## Pm-3m SmRh(110) on I4/mmm Bi2O2Te(103)
r²SCAN+rVV10 with HSE06 band edges results
remark: this method failed a lab check: a barrier's change between two metals on one substrate; 4f levels left out
φ_Bp: 0.384 eV

## AuIr on amorphous HfO2
r²SCAN with HSE06 band edges results
remark: a learned potential made the glass; doubtful
φ_Bp: 3.16 eV

## Ta3Co/a-HfO2 interface
r²SCAN with HSE06 band edges results
remark: a learned potential made the glass; doubtful
φ_Bp: 4.10 eV

## Hf3Ca on amorphous Al2O3
r²SCAN with HSE06 band edges results
remark: a learned potential made the glass; doubtful
φ_Bp: 5.06 eV

## NiSc/a-SiO2 interface
r²SCAN with HSE06 band edges results
remark: a learned potential made the glass; doubtful
φ_Bp: 5.88 eV

## orthorhombic PbBi2S4(100) covered by cubic silver(110)
r²SCAN+rVV10 with HSE06 band edges results
remark: this method failed a lab check: a barrier's change between two metals on one substrate
φ_Bp: 1.20 eV

## amorphous Al0.8Si0.2O1.6 on 4H-SiC
r²SCAN with hybrid band edges results
remark: a learned potential made the glass
valence band offset (VBO, hole barrier): 3.10 eV

## bismuth oxychloride monolayer supported on molybdenum(110)
r²SCAN+rVV10 with HSE06 band edges results
remark: the sheet didn't stay whole; this method failed a lab check: a barrier's change between two contacts, against spectra
φ_Bp: 3.68 eV

## amorphous B0.7Ba0.3O1.35 on GaN
r²SCAN with hybrid band edges results
remark: a learned potential made the glass
valence band offset (VBO, hole barrier): 1.64 eV

## Ni3La on amorphous ZrO2
r²SCAN with HSE06 band edges results
remark: a learned potential made the glass; doubtful
φ_Bp: 4.32 eV

## TaV/a-SiO2 interface
r²SCAN with HSE06 band edges results
remark: a learned potential made the glass; doubtful
φ_Bp: 5.08 eV

## CuZn/a-SiO2 interface
r²SCAN with HSE06 band edges results
remark: a learned potential made the glass; doubtful
φ_Bp: 5.08 eV

## monolayer BiOCl on PdBi2
r²SCAN+rVV10 with HSE06 band edges results
remark: this method failed a lab check: a barrier's change between two contacts, against spectra
φ_Bp: 3.84 eV

## WSi3/a-HfSiO4 interface
r²SCAN with HSE06 band edges results
remark: a learned potential made the glass; doubtful
φ_Bp: 4.40 eV

## amorphous Al0.9La0.1O0.91N0.39 on GaN
r²SCAN with hybrid band edges results
remark: a learned potential made the glass
valence band offset (VBO, hole barrier): -0.0910 eV

## PbTi/a-Al2O3 interface
r²SCAN with HSE06 band edges results
remark: a learned potential made the glass; doubtful
φ_Bp: 4.27 eV